Computed values

Within PET-MAD-S 1.6 (machine-learned potential), AgBC$_4$P$_3$N (space group R3m) (remark: doubtful: the cell and its end members may not have kept one structure) is found to have an energy of mixing ΔE$_{mix}$ (reference states: AgBC$_4$N$_4$ and AgBC$_4$P$_4$, both in space group P$\bar{4}$3m) of -29.25 meV/atom. Within TPSS, AgBC$_4$P$_2$N$_2$ (space group Cmm2) (remark: doubtful: the cell and its end members may not have kept one structure) is found to have an energy of mixing ΔE$_{mix}$ (reference states: AgBC$_4$N$_4$ and AgBC$_4$P$_4$, both in space group P$\bar{4}$3m) of -28.63 meV/atom.